DFT results

SrCu2P2O6 (I4/mcm); PBEsol+D3(BJ) (remark: doubtful: it includes the strain energy of another functional's geometry); formation energy -1.3 eV per atom
hexagonal ReMoS₄ (P6̄m2), under 2 GPa pressure; PBE+D3(BJ); calculated band gap 0.0 eV
orthorhombic TaTi₄CN₄ (Imm2); GGA-PBEsol; density of states within about 0.2 eV of the Fermi level 0.409 states/eV per atom
HfTiO4 (P21), -1% uniaxial strain along [100]; PET-MAD-S 1.6+D3(BJ) (machine-learned potential); volume 10 Å³ per atom
trigonal ScLuO₃ (P3m1); HSE; calculated smallest direct gap 5.812 eV
Ge5Si3 (Pm); GGA-PBE (remark: doubtful: it includes the strain energy of another functional's geometry); formation energy 0.0 eV per atom
Fe7Co (Im-3m), -2% biaxial strain in the (001) plane; GGA-PBEsol; density of states within about 0.2 eV of the Fermi level 0.858 states/eV per atom; spin polarisation near the Fermi level 27.62 %; largest spin moment on one atom 2.305 μB; energy relative to the unstrained cell 9.203 meV/atom; mean in-plane stress, positive in tension -6.379 GPa
orthorhombic NiFe₅ (Cmmm), +1% [100] uniaxial strain; EAM (force field); volume 12 Å³ per atom